First-principles data

With HSE06+D3(BJ)//r2SCAN+rVV10, we obtain for a single W adatom on Si(111), with one CH3 on each top Si atom (unreacted with the surface) (remark: the same calculation in r2SCAN+rVV10 missed its lab check; rests on an intact structure that is metastable against reacting with the surface) a binding energy relative to the free atom (positive = bound) of 0.38 eV.

Calculations on a Ni monomer on the bare TiN(111) surface with Ti termination (no reaction with the surface) with RPBE (remark: the same calculation in r2SCAN+rVV10 missed its lab check; the program warned about an electronic state; the slab's magnetism may be an artefact) yield a binding energy relative to the free atom (positive = bound) of 4.15 eV.